Calculated properties

ordered Ge2.5Si0.5N4 (#166), uniaxial ε_[1-100] = -3.6%, ε⊥ = 0
functional: LDA
energy difference ΔE with respect to the unstrained lattice: 22.38 meV/atom
uniaxial stress (tension positive): -21.96 GPa